Simulation summary

Compound	Space group	System	Functional	Remark	net magnetization [Bohr magnetons per atom]
MgFeClBr3	-	ultrathin sheet	HSEsol	-	0.7
Co-Ag compound CoAg3	Cmmm, #65	-	r2SCAN	-	0.5
Mg3FeSi2O8	Pmc2_1, #26	uniaxially strained by +0.75% along [010]	PBEsol	-	0.3
Na2VWO6 (sodium vanadium tungsten oxide)	Pnn2, #34	-	PBE+U	-	0.1
RbDyPdO3 (rubidium dysprosium palladium oxide)	Imm2, #44	-	PBEsol	-	0.8
Fe2Mn	I4/mmm	-	PBEsol	doubtful	0.7
MnP3O9	Cc, #9	-	PBE+U	-	0.3
FeCrO4	-	sheet, +1.5% uniaxial strain in its plane, at right angles to a shortest lattice vector	PBE	-	0.7